Calculations on W2TaGeSi5 (space group No. 107) (gap: HSE06, wavelength: 365, period: 100, width: 27, height: 150) with r2SCAN, with independent particles yield a refractive index n of the film at 365 nm of 4.05 and a thin-film extinction coefficient (k) at λ = 365 nm of 2.50.
Calculations on Au2AgK2 (space group No. 64) with r2SCAN+rVV10 yield a hyperbolic window width ΔE of 0.27 eV, a C* (CIE L*C*h) of 2, a CIE L* of 70, a color coordinate a* of 2, a CIE b* of 1 and a minimum plasma frequency over polarization directions of 2.48 eV.
With r2SCAN+U, we obtain for Fe4WO9 (space group P-1) a net magnetic moment μ of 0.00 μ_B/atom.
With DFT (r2SCAN), we obtain for eakerite (Ca2Al2SnSi6O18(OH)2·2H2O) an incompressibility of 74 GPa.
Calculations on the Ga2SrO4(010) surface (space group No. 62) with DFT (r2SCAN) yield a surface formation energy of 1.23 J/m².
Calculations on Ge6S7 (space group No. 63) with hybrid DFT (HSE06) yield a calculated bandgap of 1.49 eV.
With DFT (r2SCAN), we obtain for RhScSrO4 (space group No. 62) an incompressibility of 173 GPa.
Calculations on the Rh2BaSb2(103) surface (space group No. 139) with DFT (r2SCAN) yield a work function φ of 3.61 eV.
Calculations on SrLa2Si2S2 (space group R-3m) with DFT (r2SCAN) yield a shear modulus of 38 GPa and a Young's modulus (Y) of 97 GPa.
With DFT (r2SCAN), we obtain for NaN (space group Pnma) a ΔHf of -0.09 eV/atom.
With DFT (r2SCAN), we obtain for ZnRuGdB6 (space group No. 55) a calculated density of 7.28 g/cm^3, an energy relative to competing phases of 81 meV per atom and a cohesive energy per atom of 5.83 eV/atom.
Calculations on the (100) surface of AgMgF5 (space group C2/c) with DFT (r2SCAN) yield a surface formation energy of 0.34 J/m².
With r2SCAN+rVV10, we obtain for the (001) surface of KGeNbO5 (space group Pnma) an ionization energy of 6.01 eV.
Calculations on HfBr2 (space group P63/mmc) with HSE06+D3 yield a calculated bandgap of 1.12 eV.
With r2SCANh, we obtain for ordered Ba0.5Sr0.5ZrSe0.5S2.5 (space group No. 26) (remark: without LO-TO splitting) a highest optical phonon frequency at Γ of 406 cm^-1.
Calculations on AlBeBS4 (space group No. 82) with DFT (r2SCAN) yield a clamped-ion dielectric permittivity ε(∞) of 5.12, a frequency of the lowest Γ-point optical mode of 175 cm^-1, a highest phonon frequency at Γ with the non-analytical term correction of 699 cm^-1 and an average polar-mode frequency ⟨ω⟩ of 355 cm^-1.